Within rev-vdW-DF2, dissociation of adsorbed SiF$_{3}$CH$_{3}$ into SiF$_{2}$CH$_{3}$* and F* on Si-terminated NiSi$_{2}$(111) (remark: this method missed its lab check) is found to have a forward activation barrier from the adsorbed reactant of 1.18 eV and a saddle-point energy with respect to the gaseous reactant of 0.91 eV.
Within HSE06-D3(BJ)//r2SCAN+rVV10, the etch step (*Ge)2(*GeH)Si(OH) + HCl(g) → (*Ge)2(*GeH)SiCl + H2O(g) (HCl replacing OH) on Si$_{0.5}$Ge$_{0.5}$(100) fully covered by OH–Si–Ge–H dimers, with the adsorbates on alternating sides of the row (fourfold-coordinated Si, initially 1.66 Å from O and 2.39/2.39/2.46 Å from its Ge neighbors, 1.66 Å bond dissociates, 1.22 nm² simulation cell) (remark: r2SCAN+rVV10 missed its lab check on barriers; one random arrangement of the alloy) is found to have a barrier height ΔE‡ above the adsorbed pre-reaction complex of 0.80 eV, an energy of the transition state with respect to the infinitely separated reactants of 0.33 eV and an energy barrier for the back reaction from the adsorbed product complex of 1.03 eV.
PH$_{3}$ on Ir(111) was studied in rev-vdW-DF2 (remark: this method missed its lab check; some starts fell apart, so it may be short-lived), where its surface binding energy of the adsorbate, E$_{b}$ (negative if bound) equals -1.91 eV.
H2O adsorbed on a full inhibitor layer of trichloro(propyl)silane (bound by Si(nPr)Cl3 → SiC3H7Cl2* + Cl*; 2.0 per nm²) on clean Cu(111) (in-plane cell area 1.48 nm²) was studied in r2SCAN+rVV10 (remark: this method missed its lab check on layers' densities and losses; includes a rearrangement of the surface), where its E$_{ads}$ of the molecule (negative = bound) equals -0.40 eV.
The reaction [C2H3O2]* + Mo(PhEt)2 → [C2H3O2]Mo(PhEt)* + PhEt (Mo(PhEt)2 = bis(ethylbenzene)molybdenum) at a full inhibitor layer of acetic acid (bound by AcOH + OH* → C2H3O2* + H2O; 3.4 per nm²) on a-SiO$_{2}$ slab with 4.1 surface OH per nm² (lateral cell area 1.45 nm², under 10 Pa of gas) was studied in transition-state theory on rev-vdW-DF2//r2SCAN+rVV10 (remark: not checked against measurements; one patch of a glass that a learned potential made; the separated products may be too high; the slab has a lower form; with estimated vibrations), where its Arrhenius-form activation energy for release of the gaseous product from the surface at 250 °C equals 0.36 eV and its base-10 logarithm of the product desorption rate constant in s⁻¹ at 250 °C equals 12.8.
gaseous MoCp(CO)2(NO) was studied in PBE0-D3(BJ), where its d$_{min}$(Mo-C), centre to ligand equals 1.976 Å, its maximum Mo-C bond length (center to ligand) equals 2.371 Å, its bond length between the central Mo atom and the ligand N atom equals 1.80 Å, its IAO partial charge of the central Mo atom equals 0.60 e and its central-atom Mo net charge from Bader charge analysis equals 1.44 e.
hexagonal BRh was studied in RPBE (remark: not checked against measurements), where its ballistic conductance per unit area across the (0001) plane equals 0.479 ×10¹⁵ S/m², its ballistic conductance per unit area across the (10$\bar{1}$0) plane equals 0.347 ×10¹⁵ S/m², its ballistic conductance per unit area across the (11$\bar{2}$0) plane equals 0.354 ×10¹⁵ S/m², its ballistic conductance per unit area across the (10$\bar{1}$1) plane equals 0.413 ×10¹⁵ S/m² and its ballistic conductance per area, mean over all planes equals 0.406 ×10¹⁵ S/m².
A Sn-for-Ga substitution in corundum-type Ga$_{2}$O$_{3}$ (q = +1, w/o free-carrier scattering, directional avg.) was studied in HSE06 (partly with r2SCAN force constants) + T-matrix and Boltzmann transport (remark: the same calculation in r2SCAN missed its lab check on dopants that give free carriers; the defect's scattering is probably a little low), where its phononic thermal conductivity at 300 K with 1 × 10¹⁷ defects per cubic centimeter equals 14.7 W m⁻¹ K⁻¹, its 300 K lattice thermal conductivity at a defect density of 1E18 cm-3 equals 14.7 W m⁻¹ K⁻¹, its lattice heat conductivity for 1 × 10¹⁹ defects per cubic centimeter at 300 K equals 14.6 W m⁻¹ K⁻¹, its lattice thermal conductivity κ$_{L}$ (300 K, 1e20 defects/cm³) equals 14.2 W m⁻¹ K⁻¹ and its κ$_{L}$ at 300 K with 1 × 10²¹ defects/cm³ equals 11.5 W m⁻¹ K⁻¹.
The reaction Si-O + H2O → Si-OH + H-O of one molecule with one Si-O bond in Hf$_{2}$Si$_{2}$O$_{5}$N$_{2}$ (amorphous) (at one 1.64 Å bond selected for its low-energy transition state, attacked Si coordinated to 3 O and 1 N, leaving O to 1 Si and 2 Hf at 90° and 138° to that bond) was studied in transition-state theory on r2SCAN+rVV10 (remark: not checked against measurements; a learned potential made the glass; other bonds change too; the search is unsure in glasses with a metal; includes the molecule's move from another atom, where it may react more easily; the attacked bond doesn't fully break; no tunnelling or back reaction), where its intrinsic rate constant at 400 °C with the molecule in place at the bond (log10 of the value in s⁻¹) equals 8.7 and its intrinsic rate constant at 900 °C with the molecule in place at the bond (log10 of the value in s⁻¹) equals 10.7.
Within r2SCAN ΔSCF, a sulfur divacancy in 2H-S$_{2}$W (2H polytype, at the measured lattice, charge 0, atom: W with 4 S at 2.39 Å and 2 W at 2.83 Å, 2.3 Å from the defect) (remark: such values missed their lab check, which had only other elements) is found to have an E$_{B}$(W 4f) − E$_{B}$(W 4f, perfect crystal) of -0.13 eV, an initial-state component of the tungsten 4f XPS chemical shift, referenced to the defect-free host of -0.04 eV and a ΔE$_{B}$(W 4f) due to final-state effects (vs. the pristine host) of -0.09 eV.
A Hf atom (in Br3Hf; bonded to 3 Br, and to 3 O of the surface) of the adsorbed product of the step O-H* + HfBr4 → O-HfBr3* + HBr on hydroxylated monoclinic HfO2(-111), with 2.3 terminal OH and 2.3 bridging OH per nm² (coverage 0.76 per nm²) was studied in r2SCAN ΔSCF on r2SCAN+rVV10 geometries (remark: not checked against measurements; the product may have lower forms; less sure for a transition metal in a compound), where its shift in Hf 4f7/2 core ionisation energy relative to hafnium attached to 4 Br in HfBr$_{4}$ gas equals -2.04 eV, its Hf 4f7/2 initial-state shift vs. Hf bound to 4 Br in HfBr$_{4}$(g) equals -1.11 eV and its final-state term of ΔBE(Hf 4f7/2) vs. gas-phase HfBr$_{4}$ (reference Hf bonded to 4 Br) equals -0.93 eV.
the gas-phase dissociation Et2S2 → CH3CHSSCH2CH3 + H (parent molecule: diethyl disulfide) was studied in r2SCAN-D4//ωB97X-D3(BJ) (remark: not checked against measurements), where its bond strength (BDE, 0 K) equals 3.73 eV.
Dimethylbis(methylcyclopentadienyl)hafnium adsorbed on Si(100)-(2×1):H with one H per dimer atom (in-plane cell area 1.18 nm²) was studied in transition-state theory on optB88-vdW//r2SCAN+rVV10 (remark: not checked against measurements; crowded by its periodic images), where its activation energy for molecular desorption from the Arrhenius equation at 250 °C equals 0.71 eV, its log10(k$_{des}$/s⁻¹) for molecular desorption at 150 °C equals 9.1, its log10(k$_{des}$/s⁻¹) for molecular desorption at 250 °C equals 10.7, its log10(k$_{des}$/s⁻¹) for molecular desorption at 350 °C equals 11.8 and its log10(k$_{des}$/s⁻¹) for molecular desorption at 450 °C equals 12.5.
Within rev-vdW-DF2, CCHCHCHCO on Ni(111) is found to have a shortest adsorbate-to-substrate C–Ni bond distance of 1.83 Å, a shortest adsorbate-to-substrate O–Ni bond distance of 2.02 Å, a r$_{max}$(C–C), adsorbate-internal bonds of 1.46 Å, a longest C-H bond length in the adsorbate of 1.10 Å and a r(C–O) within the adsorbate of 1.27 Å.
Within r²SCAN, a Zn atom (bonded to 4 O; 2.48 Å from the defect) at interstitial H (charge -1; as a hydroxyl; nearest metals Zn at 2.5 Å, Zn at 2.5 Å, Zn at 2.7 Å, Zn at 3.2 Å and Zn at 3.6 Å) in amorphous InGaZnO4 of low density (5.53 g/cm³) (remark: not checked against measurements; a learned potential made the glass; it may ionize in a larger cell; metals trap two of the electrons, and in HSE06 such forms are almost never as stable as charge +1; includes a lasting rearrangement of the glass; without the cell's charged background, about 0.2 eV higher per unit of positive charge; with the core hole its sign may differ) is found to have an initial-state ΔBE(Zn 1s) vs. the Zn mean in the defect-free film of -0.15 eV and a Zn 1s binding energy shift in the initial-state approximation, relative to the same atom without the defect of 0.17 eV.
Within r2SCAN+rVV10, a wurtzite AlN(0001) capacitor with shorted NiAl(110) electrodes (8 cation planes thick, CsCl-type NiAl strained to fit the film, abrupt single-domain model, at the interface that the polarization points away from) (remark: not checked against measurements; the electrode is strained by up to 6.0%) is found to have an Al(film)–Al(electrode) contacts per unit interface area of 4.8 per nm², a shortest interatomic distance between aluminum in the film and aluminum in the electrode of 2.83 Å, a mean Al–Al contact length across the film/electrode interface of 2.83 Å, a surface density of contacts between the film's Al and the electrode's Ni of 7.2 per nm², a minimum d(Al–Ni) across the interface (film Al, electrode Ni) of 2.89 Å and an average Al(film)–Ni(electrode) contact distance of 2.90 Å.
The reaction Si-O + HF → Si-F + H-O of one molecule with one Si-O bond in MgSiO$_{3}$ (amorphous) (at one 1.59 Å bond picked for a low transition state, with the attacked Si bonded to 4 O, and the leaving O to 1 Si and 2 Mg at angles of 90° and 135° to the bond, in the product) was studied in r2SCAN+rVV10 (remark: a learned potential made the glass; other bonds change too; the attacked bond doesn't fully break), where its Bader charge on Si at the site of attack equals 3.25 e, its net Bader charge on the departing O equals -1.47 e, its q$_{Bader}$(F of the molecule) equals -0.88 e and its net Bader charge on the transferring H equals 0.63 e.
Within ωB97X-D3(BJ), the gas-phase conversion of MoO$_{2}$I$_{2}$ to MoO$_{2}$ClI via protonolysis by HCl with release of HI is found to have a ΔS of reaction at 1 bar and 298 K of 8.5 J/(mol K) and a vibrational zero-point term in Δ$_{r}$H of -2.0 kJ/mol.
a slab model of the monoclinic Hf$_{0.5}$Zr$_{0.5}$O$_{2}$ (111) surface (P21/c, free-standing, 5 cation layers) (alternating Hf and Zr planes, 1 H$_{2}$O adsorbed per 49 Å² cell on each surface) was studied in r2SCAN+rVV10 (remark: not checked against measurements; sensitive to the arrangement of H), where its average bond length of OH bonded to 1 cation on the surface with the higher vacuum level equals 2.05 Å, its average OH Bader charge on the termination with the higher vacuum level (species bound to 1 cation) equals -0.66 e, its mean bond distance of OH bridging 2 cations on the side with the higher vacuum level equals 2.12 Å and its average net Bader charge of OH with 2 cation neighbors at the higher-vacuum-level surface equals -0.67 e.
H2O adsorbed on a full inhibitor layer of (dimethylamino)trimethylsilane (bound by SiMe3(NMe2) + H* → SiC3H9* + C2H7N; 3.9 per nm²) on a-Ta$_{2}$O$_{5}$ slab with 4.7 surface OH per nm² (in-plane cell area 1.27 nm²) was studied in transition-state theory on rev-vdW-DF2//r2SCAN+rVV10 (remark: r2SCAN+rVV10 missed its lab check on layers' densities and losses; one patch of a glass that a learned potential made; the slab has a lower form), where its activation energy for molecular desorption from the Arrhenius equation at 250 °C equals 0.55 eV, its log10(k$_{des}$/s⁻¹) for molecular desorption at 150 °C equals 9.9, its log10(k$_{des}$/s⁻¹) for molecular desorption at 250 °C equals 11.1, its log10(k$_{des}$/s⁻¹) for molecular desorption at 350 °C equals 12.0 and its log10(k$_{des}$/s⁻¹) for molecular desorption at 450 °C equals 12.6.
B on C's site at the C core of the Frank partial of vacancy type in CSi (#186) (4H, 1/4[0001] Burgers vector, ⟨11-20⟩ line, (0001) fault, lowest core configuration found, one defect per 12.3 Å of dislocation line) was studied in HSE06 on r2SCAN geometries (remark: the same calculation in r2SCAN missed its lab check in Si), where its defect–dislocation interaction energy at E$_{F}$ = E$_{g}$/2 above the VBM, attraction counted as positive, charge 0 at the core and -1 in bulk equals 2.24 eV, its E$_{b}$ to the dislocation (q = 0, E$_{b}$ > 0 attractive) equals 3.22 eV and its E$_{b}$ to the dislocation (q = -1, E$_{b}$ > 0 attractive) equals 2.03 eV.
An O atom (bonded to 1 In, 1 Ga and 1 Zn; 3.28 Å from the defect) at an O vacancy holding one H (charge +1; as H on metal; the missing O was bonded to 2 In and 2 Zn; nearest metals Zn at 2.0 Å, In at 2.2 Å, Zn at 2.2 Å, In at 2.3 Å and Ga at 3.7 Å) in amorphous In-Ga-Zn-O (In:Ga:Zn = 5:1:6) was studied in r²SCAN (remark: such values missed their lab check; a learned potential made the glass), where its NQCC C_Q for ¹⁷O equals 6.20 MHz and its EFG tensor asymmetry equals 0.53.
polar o-Hf$_{0.5}$Zr$_{0.5}$O$_{2}$ co-doped on the cation sublattice with Al (12.5%) and Ta (12.5%) (relaxed lattice parameters and positions (zero stress), one Hf$_{12}$Zr$_{12}$Al$_{4}$Ta$_{4}$O$_{64}$ SQS, no configurational averaging) was studied in GGA-PBEsol, where its direction-averaged clamped-strain static permittivity equals 26.0, its low-frequency dielectric constant along [100], the long axis, at constant strain equals 20.2, its ε$_{22}$(0), electronic plus ionic, at fixed strain equals 28.7 and its κ along the polar axis c (static, fixed strain) equals 29.0.
an isolated pair of neutral Al and Ti atoms (lowest electronic state found, positive if the Ti end is positive) was studied in scalar-relativistic r2SCAN, where its dipole moment at a separation of 1.6 Å equals 1.14 D, its dipole moment at a separation of 1.8 Å equals 1.33 D, its dipole moment at a separation of 2 Å equals 1.98 D and its dipole moment at a separation of 2.2 Å equals 2.41 D.